First-principles data

- monoclinic SrPbCuO3 (strontium lead copper oxide) (No. 15): PBEsol (remark: doubtful: the cell and its end members may not have kept one structure) energy of mixing ΔE_mix (reference states: Sr2CuO3 and Pb2CuO3, both in space group Immm) -17.18 meV atom⁻¹
- monoclinic Sr3PbCu2O6 (strontium lead copper oxide) (No. 5): MACE-MPA-0 (machine-learned potential) (remark: doubtful: the cell and its end members may not have kept one structure) energy of mixing ΔE_mix (reference states: Sr2CuO3 and Pb2CuO3, both in space group Immm) -4.764 meV atom⁻¹